Calculated properties

r2SCAN+rVV10 run on bare Cu(111), reaction RuO4 → RuO3* + O* at a full inhibitor layer of 1,3-dimethylimidazol-2-ylidene (bound by IMe → C5H7N2* + ½ H2; 3.4 per nm²), less one molecule per cell,, 1.48 nm² cell (remark: the inhibitors move aside, over an unknown barrier) finished: atoms-in-molecules (AIM) charge of the reacting Ru atom at the transition state = 1.47 e, atoms-in-molecules (AIM) charge of the reacting O atom at the transition state = -1.06 e
PBEsol on r2SCAN+rVV10 geometries run on freestanding (001)-oriented tetragonal Hf0.5Zr0.5O2 (P42/nmc) thin film with a thickness of 6 cation layers, Miller indices referred to a 3.6 × 3.6 × 5.2 Å cell, alternating Hf and Zr planes, 3 H2O adsorbed per 26 Å² cell on each surface (remark: not checked against measurements; the film left that phase as it relaxed, and what it became depends on the search) finished: surface excess energy per unit area relative to the parent crystal and gaseous H2O at 0 K, averaged over both sides = -0.666 J/m², formation energy relative to monoclinic P21/c bulk and gas-phase H2O at 0 K = -70.9 meV per cation
r2SCAN+rVV10 run on polar orthorhombic (Pca21) HfO2 with Be on 3.12% of the cation sites and compensating vacancies on 1.56% of the O sites, (001) layer strained biaxially by 0%, random alloy modelled by a single Hf31BeO63 SQS, no domain walls, long axis as 1 and polarization direction as 3, fluorite taken as the nonpolar reference (remark: not checked against measurements) finished: stiffness matrix element C44 = 93 GPa, stiffness matrix element C55 = 89 GPa, stiffness matrix element C66 = 129 GPa
RPBE ΔSCF on r2SCAN+rVV10 geometries run on Ru(0001)-(2×2) with 0.25 ML of O in hcp sites, Cl atom (bonded to Si, and to Ru of the surface) of intact adsorbed SiCl2, adsorbed at a surface density of 0.99 × 10¹⁴ per cm² (remark: not checked against measurements; a bond of the surface opens) finished: Cl 2p3/2 XPS chemical shift referenced to Cl bonded to Si in the free SiCl2 molecule after addition of the adsorbate-free surface's work function = -2.23 eV
HSE06 (relaxed in HSE06) run on oxygen vacancy (V_O) in a-In2O3, sample average (remark: a learned potential made the glass; not checked against measurements; the RPA puts such levels lower in energy; some of its traps are shallow in r2SCAN, and may ionise in a larger cell) finished: E_CBM − ε(+2/0), each charge state in its own ground-state site = -0.58 eV
PBEsol run on Ga1 Li2 (Cmcm, no. 63), r2SCAN-relaxed structure, c < a < b finished: areal ballistic conductance for transport normal to the (001) plane = 0.576 ×10¹⁵ S/m², areal ballistic conductance for transport normal to the (100) plane = 0.468 ×10¹⁵ S/m², areal ballistic conductance for transport normal to the (010) plane = 0.370 ×10¹⁵ S/m², areal ballistic conductance for transport normal to the (110) plane = 0.464 ×10¹⁵ S/m², areal ballistic conductance for transport normal to the (101) plane = 0.513 ×10¹⁵ S/m², areal ballistic conductance for transport normal to the (011) plane = 0.581 ×10¹⁵ S/m²
PBE0-D3(BJ)//ωB97X-D3(BJ) run on gas-phase dissociative ionization e⁻ + TaCl3(NMe2) → TaCl3⁺ + NMe2 + 2 e⁻ (remark: not checked against measurements) finished: 0 K thermochemical limit for the reaction = 11.31 eV
transition-state theory on optB88-vdW//r2SCAN+rVV10 run on clean molybdenum (110) surface, reaction MoCp2H2 → C10H11Mo* + H* (by C-H scission; MoCp2H2 = bis(cyclopentadienyl)dihydridomolybdenum) at a full inhibitor layer of acetic acid (bound by AcOH → C2H3O* + O* + ½ H2; 3.9 per nm²), less one molecule per cell,, 1.54 nm² periodic slab, gas held at 10 Pa (remark: not checked against measurements; a spectator ligand has slipped on or left its metal; no path to this product was searched; the inhibitors move aside, over an unknown barrier; with estimated vibrations) finished: log10 of the net rate per site in s⁻¹ at 150 °C, for this reaction in the absence of competing ones = -7.0, log10 of the net rate per site in s⁻¹ at 250 °C, for this reaction in the absence of competing ones = -3.9, log10 of the net rate per site in s⁻¹ at 350 °C, for this reaction in the absence of competing ones = -3.4
BEEF-vdW on rescaled rev-vdW-DF2 geometries run on outward diffusion of B at the Al-terminated θ-CuAl2(001) surface, 1.4 B atoms/nm², from its most stable site 2.15 to 4.3 Å deep to that up to 2.15 Å deep (remark: not checked against measurements) finished: energy barrier for the entire pathway, neglecting zero-point vibrational energy = 0.56 eV
rev-vdW-DF2 run on CH3C adlayer on the Si-terminated NiSi2 (111) facet, supercell area of 1.15 nm² (remark: the surface itself rearranges) finished: work function at an adsorbate density of 6.9 nm⁻² = 3.95 eV, mean Bader charge per adsorbate at 6.9 per nm² = -1.53 e, work function at an adsorbate density of 7.8 nm⁻² = 3.86 eV, mean Bader charge per adsorbate at 7.8 per nm² = -1.54 e, work function at an adsorbate density of 8.7 nm⁻² = 3.72 eV, mean Bader charge per adsorbate at 8.7 per nm² = -1.53 e
ωB97M-V//ωB97X-D3(BJ) run on the gas-phase dissociative electron attachment e⁻ + FeMe2 → FeMe⁻ + CH3 (remark: not checked against measurements) finished: 0 K thermochemical limit for the reaction = 1.82 eV
r²SCAN run on a regular Hf-O bond near the interface of monoclinic HfO2(001) on amorphous SiO2, 0.3 Å into the monoclinic HfO2 from interface 1, total charge 0, reaction: Hf-O + HF → Hf-F + H-O (remark: one path at one site in one model; the bonds that change differ from those named; not checked against measurements) finished: activation energy of the forward reaction = 0.25 eV, E_TS − E_FS = 0.37 eV, energy change of the reaction (products minus reactants) = -0.12 eV
HSE06 on r2SCAN geometries run on amorphous In-Zn mixed oxide with a molar In-to-Zn ratio of 1:3, O atom (bonded to 1 In and 3 Zn; 3.90 Å from the defect) at interstitial H (charge -1; as a hydroxyl; nearest metals In at 2.3 Å, Zn at 2.4 Å, Zn at 2.6 Å, In at 2.7 Å and Zn at 2.7 Å) (remark: such values missed their lab check; a learned potential made the glass; it may ionize in a larger cell; metals trap two of the electrons, and in HSE06 such forms are almost never as stable as charge +1) finished: C_Q(¹⁷O) = -1.14 MHz
PBE0-D3(BJ) run on gaseous Mo(NtBu)2Me2 finished: total dipole moment = 1.24 D, HOMO energy, E_HOMO = -6.62 eV, calculated ε_LUMO − ε_HOMO = 5.22 eV, zero-point vibrational energy = 850.1 kJ mol⁻¹, S⦵(298 K) = 583 J/(mol K), harmonic wavenumber of the most intense infrared absorption = 1277 cm-1
r²SCAN run on polar orthorhombic (space group No. 29) ZrO2 with Ge on 6.25% of cation sites and uncompensated V_O on 3.12% of the O sublattice, fully relaxed Zr30Ge2O62 supercell, one special quasi-random structure (remark: not checked against measurements) finished: calculated electronic band gap (counting any defect levels) = 2.97 eV
r²SCAN run on m-HfO2 (space group P21/c) with substitutional La at 6.25% and Gd at 6.25% of cation sites plus charge-compensating vacancies at 3.12% of O sites, fully relaxed Hf28La2Gd2O62 supercell, one special quasi-random structure finished: average clamped static dielectric constant = 19.1, lowest principal clamped static permittivity ε^S = 16.2, ε_2^S (static, ε_1^S ≤ ε_2^S ≤ ε_3^S, principal values) = 19.9, largest principal static dielectric constant at fixed strain = 21.1
ωB97M-V//ωB97X-D3(BJ) run on the gas-phase dissociation SnMe(OH)3⁻ → Sn(OH)3 + CH3⁻ (remark: not checked against measurements) finished: reaction energy for dissociation at 0 K = 3.32 eV
PBEsol ΔSCF on r2SCAN+rVV10 geometries run on (-111)-oriented monoclinic ZrO2 after surface hydroxylation (4.5 × 10¹⁴ OH/cm² in bridging sites), N atom (in C12H33HfN4; bonded to 2 C and Hf; one of 2 alike) of reacted Hf(NEtMe)4 (turned into C12H33HfN4 (with H from the slab, on O and Zr)), adsorbed at a surface density of 0.75 × 10¹⁴ per cm² (remark: not checked against measurements; other products may be lower) finished: nitrogen 1s core-level shift (CLS) from the N site with 2 C and one Hf as nearest neighbours in an isolated Hf(NEtMe)4 molecule = -0.48 eV
PBEsol ΔSCF on r2SCAN geometries run on monoclinic Ga2O3, V_O-H_i, charge +1, on the O site with 3 Ga at 1.84 to 1.94 Å, atom: Ga with 5 O at 1.90 to 2.02 Å, 2.1 Å from the defect (remark: such values missed their lab check, which had only other elements; the H fills the vacancy) finished: Ga 2p XPS chemical shift vs. the equivalent site in the defect-free crystal = 0.75 eV, Ga 2p core-level shift with respect to the site-averaged pristine bulk value = 0.69 eV
rev-vdW-DF2 run on SiO adsorbed on the Al/Ir-terminated IrAl(110) surface (remark: a pose that displaces a surface atom is lower) finished: shortest interfacial Si–Ir bond, adsorbate Si to surface Ir = 2.36 Å, shortest interfacial Si–Al bond, adsorbate Si to surface Al = 2.85 Å, O–Si bond distance in the adsorbate = 1.53 Å
HISS run on substitutional Sn on an Ga site with added H near the amorphous SiO2/amorphous InGaZnO4 interface, a-InGaZnO4 side of interface 1, d = 6.3 Å (remark: one site in one model; shallow levels aren't counted) finished: stable charge state across the a-InGaZnO4 band gap = 2 e
HSE06 on r2SCAN geometries run on non-crystalline In–Ga–Zn oxide with [In]:[Ga]:[Zn] = 3:1:1, O atom (bonded to 3 In and 1 Ga at 1.87 to 2.22 Å), quenched sample no. 3, free of defects (remark: such values missed their lab check; a learned potential made the glass; the sign means little, as η is near 1) finished: C_Q(¹⁷O) = -2.38 MHz
PBE0-D3(BJ)//ωB97X-D3(BJ) run on gaseous TeI⁺, triplet, cation of: tellurium monoiodide (remark: the singlet is spin-contaminated, so the true gap is probably about twice this) finished: relative electronic energy of the singlet (triplet = 0) = 0.26 eV
PBE0-D3(BJ) on r2SCAN+rVV10 geometries run on vitreous Al3O3N, one He atom (remark: not checked against measurements; a learned potential made the glass) finished: solution energy at the most stable site (relative to the free gas, negative if bound, median of 5 cells) = 0.32 eV
r²SCAN run on amorphous Ga-Zn mixed oxide with a molar Ga-to-Zn ratio of 1:1, Ga atom (neighbours O at 1.84, 1.84 and 1.88 Å; nearest metal Zn at 2.80 Å; 4.36 Å from the defect) with the most spin in its sphere at an O vacancy holding one H (charge 0; as H on metal; the missing O was bonded to 1 Ga and 3 Zn; nearest metals Zn at 1.7 Å, Zn at 2.0 Å, Ga at 2.2 Å, Zn at 2.3 Å and Ga at 3.3 Å) (remark: a learned potential made the glass; this form is never the stable one in HSE06) finished: s-orbital spin population in the atom's PAW sphere = 0.106 electrons, p component of the local spin magnetization in the PAW sphere = 0.119 electrons, local d spin magnetization in the PAW sphere = 0.005 electrons
ωB97X-D3(BJ) run on gaseous HfH3⁻, singlet, anion of: hafnium trihydride (remark: a ground state's spin is unsure) finished: Hf partial atomic charge (Hirshfeld) = -0.22 e, partial charge per H atom (Hirshfeld) = -0.26 e
PBE0-D3(BJ)//ωB97X-D3(BJ) run on gas-phase reaction Hf(CH3O)3Cp + SiH(OSiH3)3 → Hf(Si(OSiH3)3)(CH3O)2Cp + CH3OH, second reactant: a molecular model of a hydride; surface modeled: silica (remark: not checked against measurements) finished: ΔH_rxn at 298 K = 131.8 kJ mol⁻¹
ωB97X-D3(BJ) run on HN(CH3)2 + cyclo-(CH2SiH2CH2SiH2) → CH3N(CH3)SiH2CH2SiH2CH3 transition state (gas phase), singlet path; second reactant: a molecular model of a carbosilane ring of two Si; surface modeled: a low-k organosilicate finished: length of the breaking H–N bond = 1.07 Å, Mayer bond order for the H-N bond being cleaved = 0.74, length of the breaking Si–C bond = 2.57 Å, Mayer bond order for the Si-C bond being cleaved = 0.40, H-C distance (forming bond) = 1.88 Å, MBO of the forming H–C bond = 0.29
PBE0-D3(BJ)/SMD//B3LYP-D4 run on the aqueous reaction CH3C(O)OOH + SiH3(GeH3) → CH3COOH + GeH2(OH)(SiH3), undissociated molecules at 1 mol/L in pure water, no explicit solvent (remark: checked against only a few measurements) finished: Gibbs free energy of reaction at 25 °C = -347.1 kJ mol⁻¹
RPBE on r2SCAN geometries run on 4H-SiC(0001), with one OH on each top Si atom, recoil ejection of OH from the surface, T = 0 K, supercell area 0.98 nm², outward normal recoil of the whole OH species, with its O atom 0.41 Å deeper than the topmost atom and 1 O–Si bond to the surface (remark: not checked against measurements) finished: energy to remove a neutral OH fragment to infinity without any relaxation = 5.25 eV
r2SCAN+rVV10 run on Ca and Hf co-doped wurtzite Al0.75Sc0.25N (8.33% and 8.33% of cation sites, respectively), fully relaxed, single Al28Sc12Hf4Ca4N48 SQS, single domain (remark: not checked against measurements) finished: piezoelectric tensor component e33 = 2.62 C m⁻², piezoelectric tensor component e31 = -0.74 C m⁻², piezoelectric tensor component e15 = -0.27 C m⁻², e31,f = -2.53 C m⁻²
r2SCAN + defect scattering theory run on Al2 Sc1 (Fd-3m, no. 227), Sc_Al center (remark: not checked against measurements) finished: residual resistivity increase per at.% of defects, dilute limit = 34.4 μΩ cm per at.%